4H-SiC (space group P63mc), B on C's site next to Ge on Si's site / DFT-r2SCAN / donor level (+/0) above E_v: -0.09 eV / acceptor level (0/-) above E_v: 0.36 eV
LiGaSi2O6 (space group C2/c), (110) surface, ending in O over GaO, from the bulk band edges / DFT-r2SCAN / E_vac − E_VBM: 8.49 eV
Sr3Al2O6(101) surface (space group I4/mmm, #139), AlO-terminated, with O beneath, from the bulk band edges / DFT-HSE06 / conduction band minimum below the vacuum level: 1.42 eV
NdNi2As2(101) surface (space group I4/mmm, #139), As-terminated, with Ni beneath / DFT-r2SCAN / WF: 4.73 eV
β-Si3N4 (space group P63/m), B on Si's site next to a vacancy of N / DFT-r2SCAN (remark: B_Si–v_N(-2) has rearranged away from the named sites) / transition level (0/2-) above E_v: 4.05 eV
Ir3Si4 (space group Pnma, #62), dilute solid solution of copper / DFT-r2SCAN (remark: it replaces Si) / E_sol at the solubility limit: -0.14 eV / change in volume on solute incorporation: -1.1 Å³ per solute atom
monoclinic HfO2 (space group P21/c), Y on Hf's site next to interstitial Cu / DFT-r2SCAN / binding energy of the complex for Y_Hf^{-} + Cu_i^{3+} → (Y_Hf-Cu_i)^{2+} (> 0 is attractive): 0.86 eV / binding energy of the complex for Y_Hf^{-} + Cu_i^{2+} → (Y_Hf-Cu_i)^{+} (> 0 is attractive): 0.60 eV / binding energy of the complex for Y_Hf^{-} + Cu_i^{+} → (Y_Hf-Cu_i)^{0} (> 0 is attractive): 0.34 eV / binding energy of the complex for Y_Hf^{-} + Cu_i^{-} → (Y_Hf-Cu_i)^{2-} (> 0 is attractive): -0.01 eV
KSi2P3 (space group C2/c, #15), C dopant on a P site (CP), site (0.15, 0.32, 0.82), multiplicity 8, Wyckoff letter f / r²SCAN with HSE06 band edges (remark: further charges may be stable) / ZPL (e⁻ capture at q = 0): 0.89 eV / relaxation energy E_rel (electron capture, initial charge 0): 0.36 eV / average vibrational quantum for electron capture by a centre of charge 0: 46 meV / lower bound on the HR factor for electron capture at charge 0: 7.8 / classical electron capture barrier for charge state 0: 0.19 eV / luminescence peak if a centre of charge 0 captures an electron radiatively: 0.53 eV
FeCo5Al6 (space group Cmmm), (010) surface, ending in Co2Al2 over FeCoAl2 / DFT-r2SCAN / WF: 4.95 eV
La2Te(001) surface (space group I4/mmm, #139), La-terminated, with Te beneath / r²SCAN+rVV10 / surface energy: 0.91 J/m²
ZnWO4(001) surface (space group P2_1/c, #14), O-terminated, with O and ZnW beneath / DFT-r2SCAN / mean of the two principal surface stresses (tension positive): 1.3 N/m
α-quartz SiO2, B dopant on a Si site adjacent to a B dopant on a Si site (BSi–BSi) / DFT-r2SCAN / double acceptor level (-/2-) above E_v: 3.10 eV
FePd7(101) surface (space group I4/mmm, #139), terminated by a half layer of Fe, with Pd beneath / DFT-r2SCAN / outward relaxation of surface Fe atoms relative to the slab center: -0.31 Å
Ba3SrRu2O9(010) surface (space group C2/c, #15), terminated by a half layer of Ba2Sr2, with O beneath / DFT-r2SCAN / outward relaxation of surface Sr atoms relative to the slab center: -0.04 Å / outward relaxation of surface Ba atoms relative to the slab center: -0.42 Å
(Y0.1Sc0.9)2Si2O7 (space group C2/m, #12), statistically disordered mixed crystal / DFT-r2SCAN (remark: The cell didn't keep the structure that is given, since the atoms of one kind of site moved 0.09 Å together, so its values are those of a distorted form) / E_mix: 2.3 meV per atom / mixing enthalpy interaction parameter: 0.139 eV per shared site / mass density: 3.46 g/cm^3 / V/V_Vegard − 1: -0.2 %
Pb0.75Fe0.25S (space group Fm-3m), random alloy / r²SCAN+rVV10 (remark: The cell didn't keep the structure that is given, since its atoms lie 0.40 Å (rms) from their sites and it was strained by 4%, so its values are those of a distorted form) / E_mix: 65.3 meV per atom / mixing enthalpy interaction parameter: 0.696 eV per shared site / mass density: 6.83 g/cm^3 / V/V_Vegard − 1: 6.8 %